DFT results

## Rb4Hf5O12 (P-3m1, #164)
r²SCAN results
computed band gap: 4.2 eV